Computed values

ordered FrAg₂CuTe₁.₅S₀.₅ [Cm, monoclinic] by PBEsol => volume 34.8 Å³ per atom